Simulation summary

Q: What does r2SCAN with hybrid band edges give for a Ba₀.₉Ti₀.₁O₁.₁/GaN gate stack (remark: a learned potential made the glass)?
A: The valence band discontinuity (barrier for holes) is -0.055 eV.